Relaxed structures from a DFT study of the gas-phase protolysis Rh(CH2CHCHCH2)Cp + HI → Rh(CH2CHCHCH2)I + CpH

They can include metastable forms and fragments. Learned potentials proposed many of the starting structures.

A free molecule (4 C, 6 H, 1 I and 1 Rh atoms, singlet), relaxed in ωB97X-D3(BJ):
12
pbc="F F F"
Rh -0.145 0.837 0.841
C 0.078 0.809 -1.184
H 1.097 0.488 -1.429
H -0.242 1.709 -1.722
C -0.941 -0.146 -0.841
H -1.984 -0.017 -1.145
C -0.619 -1.096 0.158
H -1.417 -1.69 0.613
C 0.696 -1.015 0.734
H 1.59 -0.969 0.102
H 0.857 -1.533 1.685
I 1.03 2.624 2.189

The products' complex (9 C, 12 H, 1 I and 1 Rh atoms, singlet), relaxed in ωB97X-D3(BJ):
23
pbc="F F F"
Rh -0.015 0.064 -0.31
C -1.554 1.34 -1.189
H -2.602 1.071 -1.04
H -1.243 1.429 -2.231
C -0.888 2.034 -0.16
H -1.405 2.308 0.765
C 0.543 2.149 -0.203
H 1.064 2.505 0.69
C 1.248 1.563 -1.274
H 0.866 1.598 -2.295
H 2.333 1.463 -1.188
C -0.987 -1.623 0.706
H -2.018 -1.919 0.506
C 0.216 -2.531 0.492
H 0.302 -3.308 1.277
C 1.271 -1.443 0.637
H 2.322 -1.575 0.375
C 0.812 -0.494 1.583
H 1.415 0.224 2.14
C -0.628 -0.608 1.627
H -1.302 0.008 2.222
I 0.022 -1.242 -2.639
H 0.225 -3.013 -0.491
